First-principles data

According to DFT (PBEsol), neutral H at an interstitial site in Al₂ZnO₄ spinel (calculated in a cell of 28 atoms) (remark: doubtful) has a largest local spin magnetic moment μ_spin of 0.403 Bohr magnetons.
At the PET-OMat-S (machine-learned potential) level, a neutral P-site vacancy (next to 2 Ga and 2 In) in GaIn₂P₃ (Imm2, no. 44) (relative to the pure elements, supercell of 30 atoms) shows an E_f of 2.43 eV.
At the PET-OMAD-S (machine-learned potential) level, CuMgSrSb₂ (P3m1, no. 156) shows a formation energy from the elements of -0.46 eV per atom.
At the DFT (PBE) level, NiCoAsSb (P3m1, no. 156) shows a D(E) averaged from about 0.2 eV below to about 0.2 eV above E_F of 0.630 states/eV per atom and a mean carrier speed at the Fermi energy of 4.595 10⁵ m/s.
According to DFT-LDA, Bi3Se4 (R-3m) (remark: doubtful) has a D(E) averaged from about 0.4 eV below to about 0.4 eV above E_F of 0.350 states/eV per atom.
According to WC, W₂TaN₃ (P-6m2, no. 187) has a D(E) averaged from about 0.4 eV below to about 0.4 eV above E_F of 0.455 states/eV per atom.
According to r2SCAN+rVV10, PdFe(10-10) (P6₃/mmc, no. 194) (t_film = 9.3 Å) has a magnetization M of 1.69 μB per atom.
At the AM05 level, AlBaSi (P-6m2, no. 187) shows a D(E) averaged from about 0.4 eV below to about 0.4 eV above E_F of 0.534 states/eV per atom.
According to DFT (PBE), a neutral N vacancy (site 1 of 2) in Ti5CN4 (R-3m) (40-atom cell) has a D(E) averaged from about 0.4 eV below to about 0.4 eV above E_F of 0.399 states/eV per atom.
According to DFT-LDA, the (11-20) surface of CdMgSTe (P3m1) (8.6 Å film) has a calculated smallest direct gap of 1.766 eV.
At the DFT (PBE) level, Ge₄Bi₃SbTe₁₀ (Pm, no. 6) shows a mean Sb–neighbor distance (6 nearest neighbors) of 3.139 Å and a mean Bi–neighbor distance (6 nearest neighbors) of 3.163 Å.
At the DFT (PBE) level, the (100) surface of TaTiSi2 (Cmmm) (10.5 Å film) shows a D(E) averaged from about 0.2 eV below to about 0.2 eV above E_F of 0.629 states/eV per atom.
At the DFT (PBEsol) level, ZnCdIn4O8 (F-43m) shows a transverse elastic wave velocity in the polycrystal of 2.728 km s⁻¹ and an elastic-constant Debye temperature T_D of 384.5 K.
According to r2SCAN+rVV10, a 2D form of SnSb₂Te₄ (R-3m, no. 166) (1-layer) has a calculated smallest direct gap of 0.844 eV.
At the DFT-LDA level, a 2D form of BiSbSeTe₂ (R3m, no. 160) (1-layer) (remark: doubtful) shows an ionization potential of 5.31 eV.
According to DFT (PBE), SiO2 (P6222) has an electron band mass of 0.52 m_0. Experimentally, SiO2 (amorphous) has an electron mass of 0.5 m_e (film, tunnelling effective mass, thermally grown thin oxide, Fowler-Nordheim tunnelling).
At the DFT (PBE) level, the (010) surface of HfGeO4 (Cmmm) (6.7 Å film) shows a calculated band gap of 2.04 eV.
At the WC level, a neutral Si antisite on the Sn site in SnSi₂C₃ (P3m1, no. 156) (calculated in a cell of 54 atoms) shows a calculated widest DOS gap near the Fermi level E_F of 0.806 eV and a calculated E_LUMO − E_HOMO of 0.806 eV.
According to DFT (PBE), Cd substituting for Al (site 2 of 5) in WMoAl10 (P312) (1 in 30) has an energy of substitution of 1.44 eV.
At the DFT (PBEsol) level, the (100) surface of SiGe (Iba2) (6.8 Å film, hydrogen-capped) shows a calculated smallest direct gap of 0.829 eV.
At the DFT (PBE) level, a neutral C interstitial in CuIrAl (Pmmm) (24-atom cell, from the pure elements) (remark: doubtful: it includes the strain energy of another functional's geometry) shows an E_f of 1.53 eV.
At the DFT (PBEsol) level, the (11-20) surface of CoNiSi4 (R-3m) (3.8 Å film) shows an E_vac − E_F of 4.73 eV.
According to MACE-MPA-0 (machine-learned potential), ordered Ga₀.₇₅Al₀.₂₅As₀.₇₅Sb₀.₂₅ (Cm, no. 8) has a bulk modulus B of 59 GPa.
According to DFT (PBE), the (110) surface of Co2Pd (I4/mmm) (3.7 Å film) has a D(E) averaged from about 0.2 eV below to about 0.2 eV above E_F of 1.278 states/eV per atom, a spin polarization around the Fermi energy of -70.04 % and a largest local spin magnetic moment μ_spin of 2.008 Bohr magnetons.
At the SCAN level, ordered In₀.₅Ga₁.₅O₃ (R3, no. 146) (remark: doubtful: it includes the strain energy of another functional's geometry) shows a ΔH_mix relative to In₂O₃ (R-3c) and Ga₂O₃ (R-3c) of 23.45 meV/atom.
According to HSE06@PBE, a 2D form of HfSnO₃ (R-3, no. 148) (2-layer slab) has a calculated band gap of 3.45 eV.
According to SevenNet-0 (machine-learned potential), a neutral Mg interstitial in h-BN-type MgO (32-atom host supercell, O-rich regime) has an E_f of 9.38 eV.
According to PET-OMAD-S+D3(BJ) (machine-learned potential), GaZn₃BN₄ (Cc, no. 9) has a formation energy from the elements of -0.19 eV per atom.
According to DFT (PBE), a neutral V vacancy (site 2 of 2) in NbV3O8 (Cmmm) (24-atom cell) has a D(E) averaged from about 0.4 eV below to about 0.4 eV above E_F of 0.324 states/eV per atom, a spin polarization around the Fermi energy of 65.13 %, a total spin moment per cell of 2.848 Bohr magnetons and a largest local spin magnetic moment μ_spin of 0.528 Bohr magnetons.
According to DFT (PBEsol), ZnO(10-10) (t_film = 11.2 Å) has a calculated band gap of 0.89 eV. When bulk ZnO (P63mc) is measured, the band gap is 3.4 eV (0 K).
According to PBE+D3(BJ), the (11-20) surface of Zn2SSe (R3m) (5.8 Å film) (remark: doubtful: it includes the strain energy of another functional's geometry) has a γ_surf of 0.62 J m-2.
At the PBE+D3(BJ) level, a neutral As-site vacancy in HfAsI (P3m1, no. 156) (-1% biaxial strain in the (0001) plane of the ordered structure, 27-atom supercell) shows an average outward displacement of the defect's nearest neighbors of 0.008 Å and a largest atomic shift in the host crystal of 0.080 Å.